At the transition-state theory on rev-vdW-DF2//r2SCAN+rVV10 level, tricarbonyl(trimethylenemethane)ruthenium adsorbed on a full inhibitor layer of (tert-butyl)(dimethylamino)dimethylsilane (bound by SiMe2(tBu)(NMe2) + H* → SiC6H15* + C2H7N; 2.1 per nm²), less one molecule per cell, on amorphous SiO2 with 4.1 OH per nm² (1.45 nm² cell, gas at 10 Pa) (remark: not checked against measurements; one patch of a glass that a learned potential made; the slab has a lower form; with estimated vibrations) shows a log10 of the equilibrium fractional coverage of the molecular (non-dissociated) precursor state at 250 °C, ignoring its reactions of -9.1.
At the transition-state theory on rev-vdW-DF2//r2SCAN+rVV10 level, (2,4-dimethylpentadienyl)(ethylcyclopentadienyl)ruthenium adsorbed on a full inhibitor layer of pyridine (bound by pyridine → pyridine*; 2.5 per nm²), less one molecule per cell, on Ru(0001) (clean surface) (lateral cell area 1.57 nm², under 10 Pa of gas) (remark: not checked against measurements; with estimated vibrations) shows a log10 of the equilibrium fractional coverage of the molecular (non-dissociated) precursor state at 250 °C, ignoring its reactions of -2.9.
According to transition-state theory on rev-vdW-DF2//r2SCAN+rVV10, tris(dimethylamino)(methyl)silane adsorbed on Mo(110) (clean surface) (lateral cell area 1.12 nm², under 10 Pa of gas) (remark: this method missed its lab check on desorption) has a log10 of the equilibrium fractional coverage of the molecular (non-dissociated) precursor state at 250 °C, ignoring its reactions of -4.1.
According to transition-state theory on r2SCAN+rVV10, RuO4 adsorbed on a full inhibitor layer of acetic acid (bound by AcOH + NH2* → C2H3O2* + NH3; 4.3 per nm²), less one molecule per cell, on non-crystalline Si$_3$N$_4$ with 4.3 surface NH$_2$ and 4.3 surface NH per square nanometer (lateral cell area 1.16 nm², under 10 Pa of gas) (remark: not checked against measurements; one patch of a glass that a learned potential made; the slab has a lower form; with estimated vibrations) has a log10 of the equilibrium fractional coverage of the molecular (non-dissociated) precursor state at 250 °C, ignoring its reactions of -5.7.
According to transition-state theory on rev-vdW-DF2//r2SCAN+rVV10, benzotriazole adsorbed on W(110) (clean surface) (lateral cell area 1.13 nm², under 10 Pa of gas) (remark: this method missed its lab check on desorption) has a log10 of the equilibrium fractional coverage of the molecular (non-dissociated) precursor state at 250 °C, ignoring its reactions of 0.0.
At the transition-state theory on optB88-vdW//r2SCAN+rVV10 level, tricarbonyl(trimethylenemethane)ruthenium adsorbed on a full inhibitor layer of (dimethylamino)trimethylsilane (bound by SiMe3(NMe2) + H* → SiC3H9* + C2H7N; 3.9 per nm²) on amorphous Ta$_2$O$_5$ surface with an OH density of 4.7 nm⁻² (lateral cell area 1.27 nm², under 10 Pa of gas) (remark: not checked against measurements; one patch of a glass that a learned potential made; the slab has a lower form; with estimated vibrations) shows a log10 of the equilibrium fractional coverage of the molecular (non-dissociated) precursor state at 250 °C, ignoring its reactions of -7.5.
According to transition-state theory on optB88-vdW//r2SCAN+rVV10, tricarbonyl(cycloheptatriene)molybdenum adsorbed on H/O/TiN(111) with a full O layer on the next-layer N sites and an H:O ratio of 1:3, H sitting on O (lateral cell area 0.93 nm², under 10 Pa of gas) (remark: not checked against measurements) has a log10 of the equilibrium fractional coverage of the molecular (non-dissociated) precursor state at 250 °C, ignoring its reactions of -5.0.
At the transition-state theory on r2SCAN+rVV10 level, bis(cyclopentadienyl)dihydridomolybdenum adsorbed on a full inhibitor layer of aniline (bound by aniline + OH* → C6H6N* + H2O; 4.5 per nm²) on amorphous Al2O3 with 7.2 OH per nm² (1.11 nm² cell, gas at 10 Pa) (remark: not checked against measurements; one patch of a glass that a learned potential made; the slab has a lower form; with estimated vibrations) shows a log10 of the equilibrium fractional coverage of the molecular (non-dissociated) precursor state at 250 °C, ignoring its reactions of -9.1.